rock-salt ZrN (Fm-3m) by TASK (remark: not checked against measurements) => ballistic conductance per area (across the (001) plane) 1.06 ×10¹⁵ S/m², ballistic conductance per area (across the (110) plane) 1.13 ×10¹⁵ S/m², ballistic conductance per area (across the (111) plane) 1.16 ×10¹⁵ S/m², ballistic conductance per area (mean over all planes) 1.12 ×10¹⁵ S/m²
alpha-cristobalite SiO<sub>2</sub> (101) surface carrying 4.9 × 10¹⁴ single silanols/cm², band of the skeletal bend at CH bonded to two C and Ru (mixed with the antisymmetric Ru-C stretch of CH bonded to two C and Ru; the lower in wavenumber of 2 such; 2 modes per cell) at the reacting site after the step O-H* + RuCp2 → O-Ru(C5H5)* + CpH, slab model with a cell area of 1.6 nm² by r²SCAN+rVV10 (remark: such values missed their lab check in r2SCAN+rVV10; the product may have lower forms) => harmonic wavenumber of the band's lowest mode 577 cm-1, harmonic wavenumber of the band's highest mode 587 cm-1
diamond (C), Pt<sub>C</sub> center, q = +2, defect density 1×10²⁰ cm⁻³, without phonon-carrier scattering by PBEsol (partly with r²SCAN force constants) + T-matrix and Boltzmann transport (remark: the same calculation in r2SCAN missed its lab check on dopants that give free carriers; from a small supercell, whose images affect the defect strongly) => mean phonon-defect scattering rate from the force-constant change alone (4 THz) 0.18 ns⁻¹, mean phonon-defect scattering rate from the force-constant change alone (6 THz) 0.98 ns⁻¹, mean phonon-defect scattering rate from the force-constant change alone (8 THz) 3.6 ns⁻¹, mean phonon-defect scattering rate from the force-constant change alone (12 THz) 57 ns⁻¹, mean phonon-defect scattering rate from the force-constant change alone (16 THz) 150 ns⁻¹, mean phonon-defect scattering rate from the force-constant change alone (24 THz) 93 ns⁻¹
CH<sub>3</sub>C(O)<sub>2</sub>CHC(CH)O* + O* → CH<sub>3</sub>C(O)<sub>2</sub>CC(CH)O* + OH* on Ru(10-15) by r²SCAN+rVV10//rev-vdW-DF2 (remark: not checked against measurements) => reaction energy (each species adsorbed separately) 0.07 eV
orthorhombic RuLu<sub>3</sub> (Pnma), r2SCAN-optimized geometry with lattice parameters c < a < b by LAK => mean Fermi velocity 2.83 ×10⁵ m/s
amorphous form of InGaZnO<sub>4</sub>, In atom (neighbours O at 2.08, 2.10, 2.13, 2.23 and 2.27 Å; nearest metal Ga at 3.04 Å; 2.17 Å from the defect) at an O vacancy (charge +1; the missing O was bonded to 3 In and 1 Zn; nearest metals Zn at 1.8 Å, In at 2.2 Å, In at 2.4 Å, In at 2.5 Å and Zn at 3.0 Å) by LAK on r²SCAN geometries (remark: not checked against measurements; a learned potential made the glass; the isotropic part lacks core polarization; this form is never the stable one in HSE06) => isotropic ¹¹⁵In hyperfine coupling 574 MHz, principal ¹¹⁵In hyperfine value (smallest in size) 526 MHz, principal ¹¹⁵In hyperfine value (middle in size) 532 MHz, principal ¹¹⁵In hyperfine value (largest in size) 662 MHz
gas-phase ligand exchange between IrF<sub>6</sub> and Al(CH<sub>3</sub>)<sub>3</sub> to form Ir(CH<sub>3</sub>)F<sub>5</sub> and Al(CH<sub>3</sub>)<sub>2</sub>F by PW6B95-D3(BJ)//ωB97X-D3(BJ) (remark: not checked against measurements; strong spin-orbit coupling is left out) => transition-state enthalpy at 298 K (relative to the separated reactants, quartet path, step 2 of 2) -191.0 kJ/mol
4H-SiC, interstitial W (W<sub>i</sub>) diffusion, path: the lowest for long-range travel within one plane, charge 0 by HSE06 (remark: a rival form or path lies close; not checked against measurements) => lowest principal value of the saddle's elastic dipole less the ground state's orientation average (positive if it expands the crystal) -7.8 eV, middle principal value of the saddle's elastic dipole less the ground state's orientation average (positive if it expands the crystal) 6.5 eV, highest principal value of the saddle's elastic dipole less the ground state's orientation average (positive if it expands the crystal) 29.1 eV
non-crystalline SiC hydrogenated to 42 at.% H (cell formula Si<sub>40</sub>C<sub>44</sub>H<sub>60</sub>), one NO molecule by r²SCAN on r²SCAN+rVV10 geometries (remark: not checked against measurements; the glass is a bond-switching model; the search can miss sites where the gas takes an electron or reacts; for the intact gas, which may also react with the glass; in some cells the gas is partly an ion, which semilocal DFT favours, or the barrier is only a lower bound for its path, or a lower path may be missing, or what the saddle joins is unconfirmed, or the top is approximate, as no saddle converged) => barrier to permeation (highest point of the easiest path through the glass, relative to the free gas, median over 5 cells) 1.54 eV, barrier to diffusion (highest point of the easiest path through the glass, relative to the lowest site, median over 5 cells) 1.51 eV
anatase modification of TiO<sub>2</sub>, coherent (001) epitaxy on CaRuO<sub>3</sub>, no misfit relaxation, film symmetry I41/amd by r²SCAN+rVV10 (remark: not checked against measurements) => calculated band gap 2.43 eV
non-crystalline Ga-Zn oxide of metal composition Ga:Zn = 1:2, O atom (neighbours Ga at 1.82 Å (which has 4 O), Zn at 1.93 Å (4 O), Zn at 1.93 Å (4 O); 3.33 Å from the defect) at an O vacancy holding one H (charge +1; as H on metal; the missing O was bonded to 1 Ga and 3 Zn; nearest metals Ga at 1.8 Å, Zn at 1.9 Å, Zn at 2.4 Å, Zn at 3.0 Å and Zn at 3.2 Å) by r2SCAN (remark: such values missed their lab check; a learned potential made the glass; the sign means little, as η is near 1) => quadrupole coupling C_Q of ¹⁷O 4.45 MHz, field-gradient asymmetry η 0.99
the reaction MoO2Cl2* → MoO2Cl* + Cl* on Mo(110) precovered with 8.0 Cl per nm², 1.12 nm² cell by RPBE//rev-vdW-DF2 (remark: the layer rearranges into a higher form than its reference, and a lower one may exist) => energy of the transition state relative to the gas-phase reactant 1.70 eV, energy of the transition state less that on the clean surface, both relative to the gas 4.09 eV
otherwise H-covered Si(001)-2×1, with one Ga atom just under the site, reaction Ge2H6(g) → GeH3* + GeH3* (dissociative adsorption) at the two atoms of one dimer (bare Si and bare Si), 2.36 nm² cell by transition-state theory on r²SCAN+rVV10 (remark: this method missed its lab check on barriers) => log10 of the rate of crossing the barrier in s⁻¹ (from the gas at 1 Torr, per free site, 400 °C) 1.3, log10 of the rate of crossing the barrier in s⁻¹ (from the gas at 1 Torr, per free site, 600 °C) 1.5, log10 of the rate of crossing the barrier in s⁻¹ (from the gas at 1 Torr, per free site, 800 °C) 1.7, log10 of the rate of crossing the barrier in s⁻¹ (from the gas at 1 Torr, per free site, 1000 °C) 1.9, log10 of the rate constant of crossing the barrier in s⁻¹ (from the adsorbed state, 400 °C) 9.2, log10 of the rate constant of crossing the barrier in s⁻¹ (from the adsorbed state, 600 °C) 10.0
reaction SiOH* → OH* + Si* on Si-terminated tetragonal MoSi2(112) by harmonic transition-state theory on r²SCAN+rVV10//rev-vdW-DF2 (remark: the same calculation in rev-vdW-DF2 missed its lab check on barriers) => log10 of the backward rate constant in s⁻¹ (300 °C, per site at unit coverages) 0.9
otherwise uncovered Si(001)-2×1 surface, one Ge atom buried just below the reacting site, reaction Cl* + H* → HCl(g) (recombinative desorption) at neighbouring atoms of two dimers in one row (Si-Cl and Si-H), 2.36 nm² simulation cell by RPBE//r²SCAN+rVV10 (remark: not checked against measurements) => reaction energy (to the separated products) 2.03 eV
monoclinic MoOCl<sub>3</sub> (P2<sub>1</sub>/c) by rev-vdW-DF2 (remark: not checked against measurements; has imaginary modes; open d shells are described poorly without a U) => harmonic free energy of formation at 200 °C (from solid Mo and O2 gas at 1 bar and Cl2 gas at 1 bar) -0.985 eV/atom, harmonic free energy of formation at 300 °C (from solid Mo and O2 gas at 1 bar and Cl2 gas at 1 bar) -0.925 eV/atom, harmonic free energy of formation at 400 °C (from solid Mo and O2 gas at 1 bar and Cl2 gas at 1 bar) -0.865 eV/atom
nitrogen substituted on the oxygen site at the 180° domain wall on (010) in ferroelectric Pca2_1 Hf<sub>0.5</sub>Zr<sub>0.5</sub>O<sub>2</sub>, with the tetragonal pattern kept and the polar layers in register, cations ordered in planes that alternate along c, at +1% biaxial strain across the polar axis, charge -1, defect at (0.25, 0.75, 0.25) of the non-polar parent's cell, 3-fold O site, one defect per 53 Å² of wall by HSE06 on r²SCAN+rVV10 geometries (remark: not checked against measurements; the wall slides freely from some places; the wall is held partway through a step, so it depends on the defects' spacing; uncorrected for its images' field, which can attract the wall) => binding energy to the wall (positive if they attract) 0.172 eV
Si(100)-(2×1):H with H–Si–Si–H dimers, Cl atom (in Cl3Ga; bonded to Ga, and to Si of the surface) of reacted GaCl3 (inserted into a surface Si-Si bond), coverage 0.85 × 10¹⁴ cm⁻² by HSE06 ΔSCF on r²SCAN+rVV10 geometries (remark: its lab check passed, but had no case like this; other products may be lower) => core-level Cl 2p3/2 binding energy (from the vacuum level of the adsorbate-free surface, calibrated to one measured line) 204.44 eV
a-In–Ga–Zn–O with cation ratio In:Ga:Zn = 2:2:1, Zn atom (bonded to 4 O; 3.41 Å from the defect) at interstitial H (charge +1; as a hydroxyl; nearest metals Ga at 2.4 Å, In at 2.5 Å, Ga at 2.7 Å, Ga at 2.8 Å and In at 3.2 Å) by HSE06 on r²SCAN geometries (remark: such values missed their lab check; a learned potential made the glass) => quadrupole coupling C_Q of ⁶⁷Zn 23.0 MHz
gaseous WFCl3, name: trichlorofluorotungsten by ωB97M-V//ωB97X-D3(BJ) (remark: the singlet is spin-contaminated, so the true gap is probably about twice this) => electronic energy of the singlet relative to the triplet 0.31 eV
Ga vacancy near the pseudomorphic Al<sub>0.5</sub>Ga<sub>0.5</sub>N/GaN(0001) interface, 6.0 Å into the Al0.5Ga0.5N from interface 2, the N face, (000-1), of GaN against Al0.5Ga0.5N, at a site bonded to 4 N, Fermi level at the VBM of GaN, against α-Ga by HSE06 (remark: one site in one model; the defect moves or rebonds away from this site; includes a wider rearrangement of the stack; not converged with the cell's size; a hybrid's energy for a metal is a doubtful reference; not checked against measurements) => formation energy (charge +4) 6.53 eV
bare TiN(100) slab, tetrakis(dimethylamido)hafnium adsorbed on a full inhibitor layer of acetic acid (bound by AcOH → C2H3O2* + ½ H2; 5.6 per nm²), less one molecule per cell,, 1.78 nm² periodic slab model by transition-state theory on rev-vdW-DF2//r²SCAN+rVV10 (remark: not checked against measurements; its electronic state is in doubt; with estimated vibrations) => Arrhenius activation energy of molecular desorption (250 °C) 0.86 eV, log10 of the rate constant of molecular desorption in s⁻¹ (150 °C) 8.9, log10 of the rate constant of molecular desorption in s⁻¹ (250 °C) 10.9, log10 of the rate constant of molecular desorption in s⁻¹ (350 °C) 12.2
hexafluorobutadiene adsorbed on bare Ti(0001), non-dissociative adsorption, θ = 0.84 nm⁻² by r²SCAN+rVV10 (remark: the slab's magnetism is unchecked; the slab's magnetism is probably much exaggerated; at best metastable, as a reacted form is lower in r2SCAN+rVV10) => work function change on adsorption -0.45 eV, magnitude of the adsorbate's Hirshfeld spin moment 0.29 μB
Mg-Ti co-doped h-BN-like GaN (16.7% Mg, 16.7% Ti of cation sites), constrained to be planar, fully relaxed Ga<sub>32</sub>Mg<sub>8</sub>Ti<sub>8</sub>N<sub>48</sub> supercell, one special quasi-random structure by HSE06 on r²SCAN+rVV10 geometries (remark: not checked against measurements) => highest filled level relative to the wurtzite phase's (aligned at the anions) 0.33 eV, lowest empty level relative to the wurtzite phase's (aligned at the anions) -0.34 eV
reaction Ni(acac)2(g) + 2 SiH2I2(g) → NiSi2(s) + 3 C2H2(g) + 4 CO(g) + 4 H2(g) + 4 HI(g), acac: acetylacetonate by optB88-vdW//rev-vdW-DF2 (remark: this method missed its lab check, putting depositions too far uphill) => electronic reaction energy 14.65 eV, reaction free energy with each gas at 1 bar (200 °C) 4.94 eV, reaction free energy with each gas at 1 bar (300 °C) 3.25 eV, reaction free energy with each gas at 1 bar (400 °C) 1.54 eV
Ge-I, (N<sub>Ge</sub> + C<sub>Ge</sub>) complex, experimental lattice constants, q = -3 by r2SCAN (remark: such values missed their lab check; one k-point can split like atoms by about 0.3 eV) => initial-state Ge 2p binding-energy shift from the perfect crystal (one atom 3.9 Å from the defect's centre) -0.63 eV, initial-state Ge 2p binding-energy shift from the perfect crystal (mean over 2 atoms 4.1 Å from the defect's centre, the lower in value of 2 sorts there) -0.72 eV, initial-state Ge 2p binding-energy shift from the perfect crystal (one atom 4.1 Å from the defect's centre, the higher in value of 2 sorts there) -0.57 eV, initial-state Ge 2p binding-energy shift from the perfect crystal (one atom 4.2 Å from the defect's centre) -0.53 eV, initial-state Ge 2p binding-energy shift from the perfect crystal (one atom 4.4 Å from the defect's centre, the lower in value of 2 sorts there) -0.73 eV, initial-state Ge 2p binding-energy shift from the perfect crystal (mean over 2 atoms 4.4 Å from the defect's centre, the higher in value of 2 sorts there) -0.38 eV
gaseous Al(OMe)2⁺, singlet, cation of: dimethoxoaluminium by ωB97X-D3(BJ) => zero-point energy 2.328 eV
substitutional Fe on the Al site at the 180° domain wall lying in the (21-30) plane of wurtzite AlN, stepped IDB* (a kink each 2½ cells), propagating through movement of those kinks, net defect charge 0, one defect in each 82 Å² of wall by r²SCAN on r²SCAN+rVV10 geometries (remark: not checked against measurements) => barrier for the wall to step through the defect (easier direction) 0.948 eV, barrier for the wall to step through the defect (harder direction) 0.950 eV, highest overall climb for the wall to pass the defect (easier direction) 1.107 eV, highest overall climb for the wall to pass the defect (harder direction) 1.120 eV, barrier for the same area of wall without the defect 1.027 eV
formation of MoH(O)(BH<sub>2</sub>O)I<sub>2</sub> from MoO<sub>2</sub>I<sub>2</sub> and BH<sub>3</sub> via gas-phase addition by transition-state theory with Eckart tunneling on CCSD(T)//ωB97X-D3(BJ) (remark: not checked against measurements; in ωB97M-V at 300 °C it's limited by collisions, so only an upper bound; one step's saddle wasn't found in DFT; overstated, as the saddle lies below the reactants; may be far slower at low pressure; its basis overbinds saddles with such heavy atoms, so the barrier is probably too low) => log10 of the rate constant in cm³ molecule⁻¹ s⁻¹ (100 °C, high-pressure limit) -9.2, log10 of the rate constant in cm³ molecule⁻¹ s⁻¹ (200 °C, high-pressure limit) -9.2, log10 of the rate constant in cm³ molecule⁻¹ s⁻¹ (300 °C, high-pressure limit) -9.3, log10 of the rate constant in cm³ molecule⁻¹ s⁻¹ (400 °C, high-pressure limit) -9.5
2H-WSe2 (P63/mmc), Zn on W's site by DD-RSH-CAM (remark: a charge may not be stable) => highest stable charge 1 e
bcc Mo(110) / about 10 Å of melt-quenched Ta / bcc Mo(110) junction, best of 2 small samples by total energy, bottom/middle/top order, close-packed rows ∥ close-packed rows by PBEsol + Landauer transport (remark: the same calculation in r2SCAN missed its lab check on sharp joins of pure metals; a learned potential made the glass; the film has at least partly crystallized) => specific resistance 1.28 fΩ m², mean electron reflection probability 60.5 %, Landauer conductance per area 0.4727 ×10¹⁵ S/m²
interstitial Cu in amorphous WN, seeded in the largest open-volume sites and relaxed, site-averaged by r2SCAN (remark: not checked against measurements; a learned potential made the glass) => solution energy (against bulk Cu) 0.90 eV